Tl6Sb5Bi (P-4m2)
functional: DFT-PBE
remark: without LO-TO splitting
highest Γ-point phonon frequency: 130 1/cm

HfTa3C4 (Pm-3m)
functional: RPBE
remark: doubtful
DOS near EF (about ±0.2 eV): 0.290 states/eV per atom

In2GaAlO6 (Cm)
functional: PET-OMAD-S+D3(BJ) (machine-learned potential)
volume per atom: 11.4 A^3/atom

Ba2IrO4 (I4/mmm)
functional: DFT (r2SCAN)
DOS near EF (about ±0.2 eV): 0.512 states/eV per atom